a-InGaZnO$_{4}$ (low density, 5.24 g/cc), In atom (neighbours O at 2.01, 2.03, 2.05 and 2.12 Å; nearest metal In at 3.07 Å; 2.57 Å from the defect) at an O vacancy with one H 3.9 Å away (charge 0; as H on metal; the missing O was bonded to 1 In, 2 Ga and 1 Zn; the metals nearest to the vacant site are In at 2.0 Å, Zn at 2.3 Å, Zn at 2.4 Å, In at 2.6 Å and Zn at 3.5 Å)
functional: HSE06 on r2SCAN geometries
remark: not checked against measurements; a learned potential made the glass; it may ionize in a larger cell; this method's Ga and In couplings were 30 to 70% too small in two measured radicals; the isotropic part lacks core polarization; this form is never the stable one in HSE06
isotropic ¹¹⁵In hyperfine coupling: 436 MHz
principal ¹¹⁵In hyperfine value (smallest in size): 429 MHz
principal ¹¹⁵In hyperfine value (middle in size): 430 MHz
principal ¹¹⁵In hyperfine value (largest in size): 450 MHz